With r2SCAN meta-GGA, we obtain for a Zn atom (neighbours O at 1.89, 1.90 and 1.97 Å; H at 1.84 Å; nearest metal Zn at 2.80 Å; 1.84 Å from the defect) at an O vacancy holding two H (charge +2; as one H on metal and a hydroxyl; the missing O was bonded to 1 In and 3 Zn; nearest metals Zn at 1.9 Å, In at 1.9 Å, Zn at 2.0 Å, Zn at 3.1 Å and Zn at 3.2 Å) in low-density a-InGaZnO$_{4}$ (ρ = 4.75 g/cm³) (remark: not checked against measurements; a learned potential made the glass; without the cell's charged background, about 0.2 eV higher per unit of positive charge; with the core hole its sign may differ) a Zn 1s BE shift (initial state only) vs. mean Zn BE of the defect-free film of 0.37 eV and a Zn 1s BE shift (initial state only, same atom, defective minus pristine) of 0.78 eV.